BiSb3Se3Te3 (R3m), +1.6% biaxial strain in the (001) plane by PBE+D3(BJ) => energy relative to the unstrained cell 3.508 meV/atom, mean in-plane stress, positive in tension 1.186 GPa
W2MoS5Se, sheet, +0.5% uniaxial strain along a shortest lattice vector by Stillinger-Weber (force field) => energy relative to the unstrained cell 0.256 meV/atom, uniaxial stress, positive in tension 0.568 N/m
Pb5S4Se (C2/m), +1.5% biaxial strain in the (001) plane by SevenNet-l3i5 (machine-learned potential) => energy relative to the unstrained cell 3.337 meV/atom, mean in-plane stress, positive in tension 1.271 GPa
Ge3Si3N8 (C2), +2.4% uniaxial strain along [001] by MACE-MPA-0 (machine-learned potential) => energy relative to the unstrained cell 3.734 meV/atom, uniaxial stress, positive in tension 4.671 GPa
WMoS3Se (P3m1), +4.5% shear strain between [1-100] and [11-20] by PET-OMAD-S+D3(BJ) (machine-learned potential) => energy relative to the unstrained cell 9.373 meV/atom, shear stress 4.008 GPa
GeSn5N8 (Pm), under +4.5% shear between [001] and [010] by PBE+D3(BJ) => energy relative to the unstrained cell 0.580 meV/atom, shear stress 1.390 GPa
rhombohedral Sb (R-3m), (0001) plane strained biaxially by +2% by DFT-r2SCAN => energy relative to the unstrained cell 7.280 meV/atom, mean in-plane stress, positive in tension 1.860 GPa
magnesium iodide (MgI2) (R-3m), (0001) plane strained biaxially by -0.8% by vdW-DF => energy relative to the unstrained cell 0.878 meV/atom, mean in-plane stress, positive in tension -0.482 GPa
barium hafnium lead oxide (Ba2HfPbO6) (P4/mmm), under uniaxial strain of +3% in the [100] direction by DFT-PBE => energy relative to the unstrained cell 8.523 meV/atom, uniaxial stress, positive in tension 5.744 GPa
MgZn4S3Se2 (R3m), (0001) plane strained biaxially by -0.8% by PET-MAD-S 1.6+D3(BJ) (machine-learned potential) => energy relative to the unstrained cell 1.144 meV/atom, mean in-plane stress, positive in tension -1.098 GPa
zinc gallium aluminum oxide (ZnGaAlO4) (Imma), (100) plane strained biaxially by +1.5% by DFT-r2SCAN => energy relative to the unstrained cell 5.570 meV/atom, mean in-plane stress, positive in tension 6.028 GPa
tungsten sulfide (WS2), ultrathin sheet, +2% equibiaxial in-plane strain by SevenNet-0+D3(BJ) (machine-learned potential) => energy relative to the unstrained cell 12.20 meV/atom, mean in-plane stress, positive in tension 3.265 N/m